Calculations on the gas-phase reaction Hf(CH3)2Cp2 + SiH3NHSiH3 → Hf(N(SiH3)2)(CH3)Cp2 + CH4 (second reactant: a molecular model of an imide bridge; surface modeled: silicon nitride) with transition-state theory with Eckart tunneling on PW6B95-D3(BJ)//ωB97X-D3(BJ) (remark: not checked against measurements) yield a log10 of the rate constant in cm³ molecule⁻¹ s⁻¹ (100 °C, high-pressure limit) of -23.7, a log10 of the rate constant in cm³ molecule⁻¹ s⁻¹ (200 °C, high-pressure limit) of -22.4, a log10 of the rate constant in cm³ molecule⁻¹ s⁻¹ (300 °C, high-pressure limit) of -21.6 and a log10 of the rate constant in cm³ molecule⁻¹ s⁻¹ (400 °C, high-pressure limit) of -20.9. Calculations on hydrogen–vacancy complex (one H in V_O) in low-density amorphous InGaZnO$_{4}$ with ρ = 5.24 g/cm³ (site-averaged) with r2SCAN + transition-state theory (remark: a learned potential made the glass; not checked against measurements) yield a log10 of the lowest-barrier hop's rate per second (charge +1, H moves among the metals, at 100 °C) of -4.0, a log10 of the lowest-barrier hop's rate per second (charge +1, H moves among the metals, at 250 °C) of 1.0 and a log10 of the lowest-barrier hop's rate per second (charge +1, H moves among the metals, at 400 °C) of 3.7.